Computed values

Formula & Symmetry & Case & Method & Remark & Result \\
\hline
tetragonal NbRuCo$_{2}$ & P4/mmm & same cell size and shape as VRuCo$_{2}$ & BEEF-vdW & - & minimum optical phonon frequency ω$_{min}$ at the Γ point (imaginary modes negative) 178.0 cm^-1 \\
K2NbSbO6 & Fm-3m & - & PET-OMAD-S (machine-learned potential) & - & minimum optical phonon frequency ω$_{min}$ at the Γ point (imaginary modes negative) 137.4 cm^-1; average lattice thermal conductivity at 300 K 17.06 W m-1 K-1; isotopically pure lattice thermal conductivity κ$_{pure}$ at 300 K, averaged over x, y and z 17.21 W m-1 K-1 \\
orthorhombic BaSrGaGe & Amm2 & - & r2SCAN+D3(BJ)-ATM+SOC & - & volume 31.9 Å³ per atom \\
tetragonal CoGa$_{2}$ & P4/mmm & (110) in-plane biaxial strain of +1% & r²SCAN & - & a-axis lattice constant 4.087 angstrom; cell length c 2.651 angstrom; crystallographic density D$_{x}$ 7.442 g cm⁻³; average distance from each atom to its closest neighbor 2.436 angstrom; minimum first-shell coordination distance d$_{min}$ of Co 2.436 angstrom; maximum first-shell Co–neighbour separation r$_{max}$ 2.651 angstrom \\
hexagonal LaAgCuGa$_{3}$ & P$\bar{6}$m2 & - & r²SCAN & - & electrical resistivity at 300 K 19.9 micro-ohm cm \\
rhombohedral Cd$_{5}$Se$_{2}$Te$_{3}$ & R3m & - & HISS & - & volume 32.2 Å³ per atom \\
tetragonal Ba$_{2}$TiCuN & P4/mmm & - & MACE-MPA-0 (machine-learned potential) & without LO-TO splitting & highest-frequency Γ mode without LO–TO splitting 199 cm^-1 \\
tetragonal BIrNi2Zn & P4/mmm, No. 123 & - & PET-OMat-S (machine-learned potential) & - & bulk modulus K 193 GPa \\